formula, space group, case, theory, lowest optical phonon at the zone centre (negative if imaginary) [cm⁻¹]
zinc metasilicate, Amm2, -, MACE-MPA-0 (machine-learned potential), 88.39
Zn₃MoO₆, R3̄, -, DFT-HSE06, -131.9
CdHfN₂, I4₁/amd, -, PET-OMat-S (machine-learned potential), -61.93
Be2Sn2PAs3, C2, +1.5% biaxial strain in the (001) plane, DFT-HSE06, 90.12